transition state for the gas-phase ligand-exchange reaction ReF₆ + AlCl₃ → ReClF₅ + AlCl₂F, 2S+1 = 2, step 1 of a 2-step path / ωB97X-D3(BJ) / Re-F distance (bond that the reaction breaks) 1.97 Å / Re-F Mayer bond order (bond that the reaction breaks) 0.58 / Al-Cl distance (bond that the reaction breaks) 2.12 Å / Al-Cl Mayer bond order (bond that the reaction breaks) 1.02 / Re-Cl distance (bond that the reaction forms) 3.27 Å / Re-Cl Mayer bond order (bond that the reaction forms) 0.23